{"compound": "(101)-oriented alpha-cristobalite SiO2 with 4.9 Q3 Si-OH surface sites per nm²", "system": "band of the Si-O stretch of OH bonded to Si (mixed with the motion of the slab's own bonds; bend of OH bonded to Si; the lower in wavenumber of 2 such; one mode per cell) at the reacting site after the step O-HfI3* + H → O-HfI2* + HI (earlier: HfI4 binds at O-H and loses I as HI), cell area 1.6 nm²", "method": "PBEsol", "remark": "such values missed their lab check in r2SCAN+rVV10; the product may have lower forms; less sure, as it couples to atoms that were held", "harmonic vibrational frequency [cm⁻¹]": 856}
{"compound": "hydroxylated monoclinic HfO2(-111), with 2.3 terminal OH and 2.3 bridging OH per nm²", "system": "band of the bend of CH bonded to two C and Ru (the 4th highest in wavenumber of 4 such; 6 modes per cell) at the reacting site after the step O-H* + Ru(EtCp)(dmpd) → O-Ru(EtCp)* + Hdmpd (dmpd = 2,4-dimethylpentadienyl), 1.3 nm² cell", "method": "rev-vdW-DF2", "remark": "such values missed their lab check in r2SCAN+rVV10; the product may have lower forms", "harmonic band position averaged over modes with intensities as weights [cm⁻¹]": 847}